Calculations on a nearest-neighbor F_O–Si_Hf pair in polar orthorhombic hafnium dioxide (Pca2_1, no. 29) (charge 0, spin 1/2, on the O site with 3 Hf at a mean 2.10 Å, about C1 symmetry, nucleus: O with 1 Si at 1.70 Å and 2 Hf at 2.10 to 2.23 Å, 1.7 Å from the atom with the most spin) with HSE06 (remark: this charge is never the stable one; the electron may be partly the host's own) yield an isotropic hyperfine parameter a for ¹⁷O of -40.9 MHz, an axial component of the ¹⁷O hyperfine tensor, (A∥ − A_iso)/2 of -6.24 MHz, an oxygen-17 quadrupole coupling constant (QCC) of -3.22 MHz, a quadrupole asymmetry parameter of 0.83, a N↑ − N↓ in the atom's Voronoi cell of 0.040 electrons and a PAW-sphere s spin population of the atom of 0.005 electrons.
Calculations on bismuth incorporated on the aluminum sublattice in alpha-alumina (charge +1, spin 1/2, about C3 symmetry, nucleus: O with 3 Al at 1.87 to 2.01 Å and 1 Bi at 2.22 Å, 2.22 Å from the atom with the most spin, mean of 3 alike) with PBEsol on HSE06 geometries yield an isotropic hyperfine parameter a for ¹⁷O of -16.1 MHz, an axial component of the ¹⁷O hyperfine tensor, (A∥ − A_iso)/2 of -10.4 MHz, an oxygen-17 quadrupole coupling constant (QCC) of 2.19 MHz and a N↑ − N↓ in the atom's Voronoi cell of 0.061 electrons.
With PBEsol on HSE06 geometries, we obtain for a nearest-neighbor C_O–Y_Hf pair in ordered Hf0.5Zr0.5O2 (Pc, no. 7) (polar orthorhombic phase, Hf and Zr in alternate (001) planes, charge 0, spin 1/2, on the O site with 2 Hf and 2 Zr at a mean 2.19 Å, about C1 symmetry, nucleus: O with 2 Zr at 2.10 to 2.17 Å, 1 Hf at 2.18 Å and 1 Y at 2.23 Å, 2.89 Å from the atom with the most spin) (remark: this charge is never the stable one) an isotropic hyperfine parameter a for ¹⁷O of -5.25 MHz, an axial component of the ¹⁷O hyperfine tensor, (A∥ − A_iso)/2 of -2.27 MHz, an oxygen-17 quadrupole coupling constant (QCC) of -1.36 MHz and a N↑ − N↓ in the atom's Voronoi cell of 0.017 electrons.
With HSE06, we obtain for a nearest-neighbor Hf_Zr–O_i pair in monoclinic zirconium oxide (P2_1/c, no. 14) (charge -1, spin 1/2, about C1 symmetry, nucleus: O with 1 Hf at 2.05 Å and 2 Zr at 2.07 to 2.12 Å, 4.48 Å from the atom with the most spin) (remark: this charge is never the stable one) an isotropic hyperfine parameter a for ¹⁷O of -5.20 MHz, an axial component of the ¹⁷O hyperfine tensor, (A∥ − A_iso)/2 of -3.03 MHz, an oxygen-17 quadrupole coupling constant (QCC) of -0.87 MHz, a quadrupole asymmetry parameter of 0.54, a N↑ − N↓ in the atom's Voronoi cell of 0.017 electrons and a PAW-sphere s spin population of the atom of 0.001 electrons.
With DD-PBE0 on HSE06 geometries, we obtain for a nearest-neighbor Al_Ga–Zn_Ga pair in beta-gallia (C2/m, no. 12) (charge +1, spin 1, on the Ga site with 4 O at a mean 1.84 Å and the Ga site with 6 O at a mean 2.00 Å, about C1 symmetry, nucleus: O with 2 Ga at 1.91 to 2.02 Å and 1 Zn at 2.00 Å, 3.13 Å from the atom with the most spin) an isotropic hyperfine parameter a for ¹⁷O of -36.7 MHz, an axial component of the ¹⁷O hyperfine tensor, (A∥ − A_iso)/2 of -55.4 MHz, an oxygen-17 quadrupole coupling constant (QCC) of -9.55 MHz and a N↑ − N↓ in the atom's Voronoi cell of 0.707 electrons.
Calculations on a nearest-neighbor Ge_Si–Cu_i pair in α-quartz silicon dioxide (charge 0, spin 1/2, about C1 symmetry, nucleus: O with 1 Si at 1.60 Å and 1 Ge at 1.77 Å, 3.44 Å from the atom with the most spin) with PBEsol on HSE06 geometries (remark: this charge is never the stable one) yield an isotropic hyperfine parameter a for ¹⁷O of -26.2 MHz, an axial component of the ¹⁷O hyperfine tensor, (A∥ − A_iso)/2 of -6.52 MHz, an oxygen-17 quadrupole coupling constant (QCC) of -5.80 MHz and a N↑ − N↓ in the atom's Voronoi cell of 0.040 electrons.
With HSE06, we obtain for a vacancy of O in rutile TiO2 (P42/mnm) (charge 0, spin 1, about C1 symmetry, nucleus: O with 3 Ti at 1.88 to 1.98 Å, 8.35 Å from the atom with the most spin) an isotropic hyperfine parameter a for ¹⁷O of 3.40 MHz, an axial component of the ¹⁷O hyperfine tensor, (A∥ − A_iso)/2 of -1.64 MHz, a N↑ − N↓ in the atom's Voronoi cell of 0.017 electrons, a PAW-sphere s spin population of the atom of -0.001 electrons and a PAW-sphere p spin population of the atom of -0.009 electrons.
With r²SCAN on HSE06 geometries, we obtain for the Cr_Ge defect in tetragonal germanium oxide (charge 0, spin 1, about D2h symmetry, nucleus: O with 3 Ge at 1.88 to 1.91 Å, 3.92 Å from the atom with the most spin, mean of 8 alike) (remark: in a test radical the isotropic part was over 25% off the all-electron value) an isotropic hyperfine parameter a for ¹⁷O of -0.41 MHz and an axial component of the ¹⁷O hyperfine tensor, (A∥ − A_iso)/2 of -0.11 MHz.